Calculated properties

compound	case	method	result
wz-ZnO with a cation-site Ca concentration of 8.33%	film orientation (0001), +2% biaxial strain, Zn44Ca4O48 simulation cell, one quasi-random structure	r2SCAN+rVV10	Q_Bader(Zn), mean 1.28 e; Q_Bader(Ca), mean 1.54 e; Q_Bader(O), mean -1.30 e
monoclinic (P21/c) Hf0.5Zr0.5O2 with Zn on 3.12% of the cation sites and compensating vacancies on 1.56% of the O sites	clamped to the polar phase's (001) plane at +2% biaxial strain, in its own lowest orientation, one quasi-random Zr16Hf15ZnO63 cell	r2SCAN+rVV10	Q_Bader(Zn), mean 1.37 e; Q_Bader(Hf), mean 2.72 e; Q_Bader(Zr), mean 2.68 e; Q_Bader(O), mean -1.35 e
wz-ZnO with La and compensating vacancies on 8.33% and 4.17% of the cation lattice sites, respectively	zero stress, one Zn42La4O48 special quasirandom structure (SQS)	r2SCAN+rVV10	Q_Bader(Zn), mean 1.28 e; Q_Bader(La), mean 2.10 e; Q_Bader(O), mean -1.29 e
sodium- and gallium-codoped wurtzite ZnO, with 4.17% and 4.17% of cation sites occupied, respectively	zero stress, one Zn44Na2Ga2O48 special quasirandom structure (SQS)	r2SCAN+rVV10	Q_Bader(Zn), mean 1.29 e; Q_Bader(Na), mean 0.85 e; Q_Bader(Ga), mean 1.91 e; Q_Bader(O), mean -1.30 e